{"compound": "monoclinic HfO2", "space_group": "P21/c, No. 14", "system": "Nb-for-Hf substitution, ground-state structure at each charge state q", "method": "DFT-HSE06", "remark": "not checked against measurements", "(1+/0) defect level above the top of the valence band [eV]": 3.75, "shift per unit pressure of the (+1/0) defect level measured from the valence band edge, E_T − E_V [meV/GPa]": 14, "d[E_C − ε(+1/0)]/dP [meV/GPa]": -14}
{"compound": "quartz (SiO2)", "space_group": "P3221, No. 154", "system": "complex of an Al-for-Si substitution and interstitial H, ground-state structure at each charge state q", "method": "DD-r²SCAN", "remark": "not checked against measurements", "relaxation volume at charge +1, Fermi level at the top of the valence band [Å³]": 8.9, "V_rel (q = +1, E_F = CBM) [Å³]": 29.6}